First-principles data

PET-OMATPES (a learned potential) gives a Σ5 twist (100) grain boundary in Co with F in hole 3 and N for its roomy atom and B for its tight atom an average segregation energy per defect of -1.32 eV and an excess free volume of 0.984 Å.

r2SCAN (VASP, on a learned potential's structure, cutoff ev: 450, mesh ang: 32) gives the Cu Σ17(410) GB with O interstitials at both site 1 and site 2 an average segregation energy per defect of -1.25 eV.

r2SCAN meta-GGA gives a Σ19(331) grain boundary in Ir with substitutional F at the loose site an average segregation energy per defect of -2.74 eV, a GB energy of -1.29 J m-2, an excess free volume of 1.17 Å and an area-specific resistance (ASR) of 1.040 fΩ m².

r2SCAN meta-GGA predicts that a Σ11(113) grain boundary in Ir with Si at interstitial site 1 and B at interstitial sites 2 and 3 (2-fold supercell) has an average segregation energy per defect of -0.71 eV, a GB energy of -0.79 J m-2, an excess free volume of 1.33 Å and an area-specific resistance (ASR) of 1.063 fΩ m².

LDA (Quantum ESPRESSO, on a learned potential's structure) predicts that the Ru grain boundary on (21-30) with interstitial hole 1 occupied by S has an average segregation energy per defect of -2.89 eV and a GB energy of 0.55 J m-2.

HSE06 (VASP, on a learned potential's structure, coarse mesh) gives a Σ11(113) grain boundary in Cu with C in hole 1 and C in hole 3, in a 3-fold cell an average segregation energy per defect of -1.06 eV and a GB energy of -0.76 J m-2.

PET-MAD (a learned potential, grain ang: 18, relaxed ang: 13) gives the Ir Σ5(210) GB with interstitial P (site 1) and interstitial B (site 2) in a 2× supercell an average segregation energy per defect of -1.20 eV and an excess free volume of 0.736 Å.

r2SCAN (our DFT code, on a learned potential's structure, coarse mesh) gives a Σ = 13 (320) CSL boundary in molybdenum (second configuration) containing one carbon impurity in each of interstices 1 and 2 an average segregation energy per defect of -2.35 eV.

r2SCAN meta-GGA predicts that the W Σ3(112) grain boundary with P substituted at the tight site has an average segregation energy per defect of -1.05 eV, a GB energy of -0.52 J m-2 and an excess free volume of 1.05 Å.

r2SCAN (VASP, on a learned potential's structure, cutoff ev: 450, grain ang: 16, mesh ang: 48, relaxed ang: 10) predicts that a Σ11(113) grain boundary in Ir with H in hole 1 has an average segregation energy per defect of -0.39 eV and a GB energy of 0.1 J m-2.

r2SCAN (our DFT code, on a learned potential's structure, mesh ang: 32) predicts that a Σ3(111) grain boundary in Cu with its tight atom taken out, in a 3-fold cell has an average segregation energy per defect of -0.00712 eV and a GB energy of 1.137 J m-2.

r2SCAN (our DFT code, on a learned potential's structure, mesh ang: 11.9) gives a Σ13(134) Rh grain boundary with S at interstitial site 3 an average segregation energy per defect of -2.71 eV.

r2SCAN (VASP, on a learned potential's structure, cutoff ev: 450, mesh ang: 32) predicts that the Ir Σ5(210) STGB with S_Ir at the loose site has an average segregation energy per defect of -2.36 eV.

r2SCAN meta-GGA gives the ruthenium (10-15) grain boundary in its second configuration with the tight site vacant an average segregation energy per defect of -1.51 eV, a GB energy of 2.508 J m-2 and an excess free volume of 0.396 Å.

HSE06 (our DFT code, on a learned potential's structure, coarse mesh) predicts that a Σ19(331) grain boundary in Rh, second form, with H in hole 2 and O for its tight atom, in a 3-fold cell has an average segregation energy per defect of 0.0400 eV and a GB energy of 1.56 J m-2.

r2SCAN (our DFT code, on a learned potential's structure, coarse mesh) gives the Ru (10-15) GB co-doped with C (interstitial positions 1 and 3) and O (small-volume substitutional position) an average segregation energy per defect of -1.39 eV.

r2SCAN (our DFT code, on a learned potential's structure, mesh ang: 32) gives a Σ13(134) grain boundary in Ir with C in hole 3 and F for its roomy atom and N for its tight atom an average segregation energy per defect of -0.75 eV and a GB energy of 0.91 J m-2.

r2SCAN meta-GGA gives a Σ11(113) grain boundary in Cu with S in hole 2 and O for its tight atom, in a 2-fold cell an average segregation energy per defect of -0.32 eV, a GB energy of -0.13 J m-2, an excess free volume of 1.31 Å and an area-specific resistance (ASR) of 1.586 fΩ m².

r2SCAN (our DFT code, on a learned potential's structure, cutoff ev: 500, grain ang: 22, mesh ang: 48, relaxed ang: 10) predicts that a (10-11) grain boundary in Ru with C at interstitial site 3, in a 2-fold supercell has an average segregation energy per defect of -0.29 eV and a GB energy of 0.43 J m-2.

r2SCAN meta-GGA gives a Σ19(116) grain boundary in Cu with O in hole 2 and C in hole 3 and S for its roomy atom an average segregation energy per defect of -0.48 eV, a GB energy of 0.22 J m-2, an excess free volume of 0.975 Å and an area-specific resistance (ASR) of 0.821 fΩ m².

PET-MAD (a learned potential) predicts that the Rh Σ3(112) GB with two Cl interstitials (sites 1 and 3) has an average segregation energy per defect of -1.54 eV, a GB energy of -1.94 J m-2 and an excess free volume of 2.13 Å.

r2SCAN (VASP, on a learned potential's structure, cutoff ev: 450, mesh ang: 32) predicts that a Σ = 5 (210) copper grain boundary with sulfur segregated to both interstitial void 1 and the spacious substitutional site has an average segregation energy per defect of -1.41 eV.

PET-MAD (a learned potential) gives a Σ7(123) grain boundary in Ir with Cl for its tight atom an average segregation energy per defect of -1.51 eV, a GB energy of 0.55 J m-2 and an excess free volume of 0.937 Å.

r2SCAN meta-GGA predicts that the W Σ9(114) GB + B (interstitial, site 1) has an average segregation energy per defect of -4.14 eV, a GB energy of -0.49 J m-2 and an excess free volume of 0.455 Å.

r2SCAN (our DFT code, on a learned potential's structure, mesh ang: 32) predicts that a Σ5(310) Mo grain boundary with S at interstitial sites 1 and 3 has an average segregation energy per defect of -2.41 eV.

PET-MAD (a learned potential) gives a Σ3(112) boundary in rhodium decorated with interstitial S in void 1 and interstitial Cl in void 3 an average segregation energy per defect of -1.07 eV, a GB energy of -1.08 J m-2 and an excess free volume of 2.36 Å.

r2SCAN (our DFT code, on a learned potential's structure, coarse mesh) gives a Σ11(332) grain boundary in Mo with O for its roomy atom and S for its tight atom an average segregation energy per defect of -1.60 eV.

r2SCAN (our DFT code, on a learned potential's structure, grain ang: 15, mesh ang: 45, relaxed ang: 11) predicts that a Σ9(221) GB in iridium containing a monovacancy at the large-volume site has an average segregation energy per defect of -1.47 eV and a GB energy of 1.50 J m-2.

r2SCAN (VASP, on a learned potential's structure, cutoff ev: 450, mesh ang: 32, semicore: True) gives a (10-13) ruthenium grain boundary decorated with an interstitial C atom in void 1 and a substitutional S atom on the dilated lattice site an average segregation energy per defect of -1.16 eV.

r2SCAN (VASP, on a learned potential's structure, cutoff ev: 450, mesh ang: 32, semicore: True) gives a Σ5(310) CSL boundary in W decorated with C at interstice no. 1 an average segregation energy per defect of -2.76 eV and a GB energy of -0.39 J m-2.

r2SCAN (our DFT code, on a learned potential's structure, grain ang: 16, mesh ang: 40, relaxed ang: 11) predicts that a Σ5(310) CSL boundary in W decorated with O at interstice no. 1 has an average segregation energy per defect of -3.35 eV.

r2SCAN (VASP, on a learned potential's structure, cutoff ev: 450, mesh ang: 32) predicts that the Cu Σ9(221) GB with interstitial C (site 1) and substitutional O (large-volume site) has an average segregation energy per defect of -0.88 eV and a GB energy of -0.6 J m-2.